With PBEsol, we obtain for neutral vanadium on the Cu site in orthorhombic VAu₆Cu (Pmmm, no. 47) (32-atom supercell) a DOS near E_F (about ±0.4 eV) of 0.841 states/eV per atom, a spin polarization around the Fermi energy of 10.19 %, a net spin magnetisation per cell of 3.281 μ_B and a largest local magnetic moment (spin contribution) of 2.524 μ_B. With r2SCAN, we obtain for the cubic Zr₃Sn (111) surface (Pm3̄m, no. 221) (10.2 Å slab) a surface energy σ of 1.44 J/m^2. Calculations on the tetragonal AuCuIn (001) surface (I4/mmm, no. 139) (13.6 Å slab) with HSE06 (remark: doubtful: it includes the strain energy of another functional's geometry) yield a surface energy σ of 0.72 J/m^2. Calculations on monoclinic Nb₂MoAl₉ (C2/m, no. 12) with r2SCAN yield a lattice parameter a of 9.283 Å, a lattice parameter b of 3.873 Å and a c-axis lattice parameter of 11.31 Å.